Simulation summary

We ran r2SCAN+U on triclinic Na₂Ni(CO₃)(PO₄) (P1, No. 1) and found that its mean atomic volume is 11.9 Å³ per atom. We ran r²SCAN on monoclinic MgPdPt₄ (P2₁/m, No. 11) and found that its mean atomic volume is 15.2 Å³ per atom. We ran r2SCAN+rVV10 on triclinic C₂₄H₂₄Cl₆Sb (P-1, No. 2) and found that its mean atomic volume is 11.0 Å³ per atom. When orthorhombic CuAgIn₂ (Amm2, No. 38) is calculated with r²SCAN, the mean atomic volume is 19.3 Å³ per atom.